formula, space group, system, method, remark, result
ScB₄, P4/mbm, "one boron and one scandium atom with their lattice sites swapped, charge: 0", DFT (r2SCAN), "ends as another defect, in which an exchanged atom lies far from the site that it was given", energy required to interchange two atoms on nearby lattice sites 7.17 eV
copper(I) phosphate, P3̄m1, "Cu diffusion via vacancies, ion charge: 1, path: the easiest", r2SCAN on a learned potential's paths, -, migration energy barrier 0.29 eV
silicon carbide, P6₃mc, "neutral C monovacancy (VC), Wyckoff 2b, x = 1/3, y = 2/3, z = 0.36, under carbon-rich conditions", DFT (r2SCAN), -, ΔE_f 4.90 eV
Ir₂LuK₃O₉, P6₃/mmc, -, DFT (r2SCAN), -, principal component of the electric field gradient at the iridium site -4.37 ×10²¹ V/m²; η_Q(Ir) 0.00
Ba2VN3, Cmce, "interstitial Ba, in the growth that favours it most", r2SCAN with HSE06 band edges, further charges may be stable, ΔH_f (E_F = E_VBM + E_g/2) 1.79 eV
Sr3Pt2Zn9, Immm, -, DFT (r2SCAN), -, principal component of the electric field gradient at the platinum site 20.9 ×10²¹ V/m²; η_Q(Pt) 0.36
BaMn(CO3)F2, P63/m, -, r2SCAN with spin–orbit coupling, -, orbital moment of Mn with magnetisation in the [−0.18 −0.36 1] direction 0.001 μB; Mn orbital moment for magnetization along the a axis 0.002 μB
single-layer BiOBr on a Cu (111) electrode, -, -, r2SCAN+rVV10 with HSE06 band edges, "this method failed a lab check: a barrier's change between two contacts, against spectra", n-type SBH -0.479 eV
Ce₂Ba₂O₅, C2/m, -, hybrid DFT (HSE06), -, computed minimum direct energy gap 2.18 eV
CuLiKF₆, C2/m, -, DFT (r2SCAN), -, computed VBM–CBM gap 0.51 eV
PtRhCoFe, I4̄m2, -, DFT (r2SCAN), -, principal component of the electric field gradient at the platinum site 9.22 ×10²¹ V/m²; η_Q(Pt) 0.00
Pb(001) on Sr-ended SrVO3(001) (cubic perovskite structure), -, -, r2SCAN+rVV10, -, film–substrate separation 3.37 Å